Calculated properties

La on Zr's site next to N on O's site in ZrSiO4 in I41/amd (in its lowest form at each charge) was studied in HSE06 (remark: the spin is unsure; the pair may not be bound; not checked against measurements), where its (0/−1) thermodynamic transition level above the valence band edge equals 2.07 eV, its ∂(ε(0/-1) − E_VBM)/∂P equals 0 meV/GPa and its pressure coefficient of the depth of the (0/-1) charge transition level below the conduction band edge equals 28 meV/GPa.
Within transition-state theory on r2SCAN+rVV10, the etch step Br2(g) → Br (on a further Ge) + Br (on the site's own Ge), with the surface's Ge-Ge and Ge-Ge (the named bond) parted (the first reaction of Br2 near the Ge-Ge back bond of (*Ge)2GeBr2; once the site has reacted with 1 HBr) on Ge(111) with every top Ge atom bearing a single H (1.25 nm² cell) (remark: this method missed its lab check on barriers; a lower path may exist; another bond may react more easily) is found to have a log10 r (r in s⁻¹ per free site) from the gas phase at 1 Torr, 25 °C of -2.9, a log10 r (r in s⁻¹ per free site) from the gas phase at 1 Torr, 250 °C of -0.6, a log10 r (r in s⁻¹ per free site) from the gas phase at 1 Torr, 600 °C of 0.8, a common logarithm of the elementary-step rate constant in s⁻¹ at 25 °C, referenced to the adsorbed state of 0.2, a common logarithm of the elementary-step rate constant in s⁻¹ at 250 °C, referenced to the adsorbed state of 5.6 and a common logarithm of the elementary-step rate constant in s⁻¹ at 600 °C, referenced to the adsorbed state of 8.5.